- CaRh₂Si₂ (I4/mmm), (103) face: DFT (PBEsol) E_surf 1.6 J m⁻²
- TlHg₃Cd₃SnAs₃Se₁₂ (P1), (100) face: r2SCAN+rVV10 E_surf 0.4 J m⁻²
- BaSr3Be4Si4 (P-3m1), (10-14) surface: r2SCAN meta-GGA E_surf 0.9 J m⁻²
- BaPt₅ (P6/mmm), (101̄0) face: r2SCAN meta-GGA E_surf 1.5 J m⁻²
- alpha-TiNBr, (001) face: r2SCAN+rVV10 E_surf 0.1 J m⁻²
- Be₂GeO₄ (P2₁/c), (100) face: r2SCAN meta-GGA E_surf 0.7 J m⁻²
- CsV₃O₈ (P2₁/m), (001) face: r2SCAN+U E_surf 0.2 J m⁻²
- BaYAlTiO₆ (Cm), (112̄) face: r2SCAN meta-GGA E_surf 1.4 J m⁻²